compound & case & functional & remark & result \\
\hline
monoclinic HfO2 & hafnium-site rhodium, charge +2, spin 3/2, about C1 symmetry, nucleus: Hf with 7 O at 2.02 to 2.27 Å, 3.88 Å from the atom with the most spin & HSE & a lower, rearranged state exists & net spin on the atom (in its Voronoi cell) -0.010 electrons; net p spin on the atom (in its PAW sphere) -0.001 electrons; net d spin on the atom (in its PAW sphere) -0.009 electrons \\
Si & complex formed by substitutional zinc and substitutional selenium, charge +1, spin 1/2, about Cs symmetry, nucleus: Se with 3 Si at 2.44 to 2.45 Å and 1 Zn at 2.62 Å, part of the defect, 3.99 Å from the atom with the most spin & HSE & probably depends on the cell's size & net spin on the atom (in its Voronoi cell) 0.005 electrons; net p spin on the atom (in its PAW sphere) 0.002 electrons; net d spin on the atom (in its PAW sphere) 0.001 electrons \\
4H-SiC & silicon-site mercury, 4H polytype, charge 0, spin 1, on the hexagonal site of Si, about Cs symmetry, nucleus: Si with 4 C at 1.84 to 1.88 Å, 1.84 Å from the atom with the most spin & HSE & - & net spin on the atom (in its Voronoi cell) 0.000 electrons; net s spin on the atom (in its PAW sphere) -0.003 electrons; net p spin on the atom (in its PAW sphere) -0.006 electrons; net d spin on the atom (in its PAW sphere) 0.007 electrons \\